In3Li2NaNb3Rh3 in Imm2, no. 44
functional: r2SCAN+SOC
remark: doubtful
me*: 0.27 m0

NbNi2Sn in Fm-3m, neutral Ni vacancy, 32-atom cell, from the pure elements
functional: AM05
remark: doubtful: it includes the strain energy of another functional's geometry
formation enthalpy: 0.72 eV